Computed values

Task: estimate the SCC-DFTB (tight binding) result for Si (space group Ia-3).
Answer: calculated band gap 0.00 eV
Measurements on it find a band gap of 0.03 eV (BC8, direct).